At the r2SCAN+rVV10 level, LiSrSb in Pnma (remark: without LO-TO splitting) shows a highest Γ-point phonon frequency of 338 cm^-1.
At the DFT (r2SCAN) level, TaO2(OCN) in Pc (remark: without LO-TO splitting) shows a highest Γ-point phonon frequency of 2289 cm^-1.
According to r2SCAN+rVV10, BeHfSe3 in Cmc21 (remark: without LO-TO splitting) has a highest Γ-point phonon frequency of 504 cm^-1.
According to r2SCAN+rVV10, Tl2Hg3Se4 in C2/c (remark: without LO-TO splitting) has a highest Γ-point phonon frequency of 238 cm^-1.